[r2SCAN meta-GGA] intermetallic Sr3Au4In4 [Immm, orthorhombic]: Fermi-level density of states g(EF) in the presence of SOC = 0.39 per eV per atom
[r2SCAN meta-GGA] yttrium cobalt iridium germanide (YCoIrGe2) [I-4m2, tetragonal]: Fermi-level density of states g(EF) in the presence of SOC = 0.46 per eV per atom
[r2SCAN meta-GGA] intermetallic CaAuSn [Imm2, orthorhombic]: Fermi-level density of states g(EF) in the presence of SOC = 0.32 per eV per atom
[r²SCAN+U] strontium cobalt iridium oxide (Sr4CoIr3O12) [P-1, triclinic]: Fermi-level density of states g(EF) in the presence of SOC = 0.37 per eV per atom
[r2SCAN meta-GGA] Hf3ZrC2Se2 [P3m1, trigonal]: Fermi-level density of states g(EF) in the presence of SOC = 0.16 per eV per atom
[r²SCAN+U] Ra2YbMoO6 [R-3m]: Fermi-level density of states g(EF) in the presence of SOC = 0.33 per eV per atom
[r2SCAN meta-GGA] Yb2S3 [R-3c]: Fermi-level density of states g(EF) in the presence of SOC = 0.47 per eV per atom
[r2SCAN meta-GGA] ZrTaSi2As2 [P4mm]: Fermi-level density of states g(EF) in the presence of SOC = 0.25 per eV per atom
[r²SCAN+rVV10] Tl2AcSbTe4 [P2/m]: Fermi-level density of states g(EF) in the presence of SOC = 0.003 per eV per atom
[r2SCAN meta-GGA] U2N3H [C2/m, monoclinic]: Fermi-level density of states g(EF) in the presence of SOC = 0.55 per eV per atom
[r2SCAN meta-GGA] lanthanum platinum gold boride (LaPt3AuB) [P6/mmm, hexagonal]: Fermi-level density of states g(EF) in the presence of SOC = 0.38 per eV per atom
[r2SCAN meta-GGA] BaAuIn2Ga [Imm2]: Fermi-level density of states g(EF) in the presence of SOC = 0.41 per eV per atom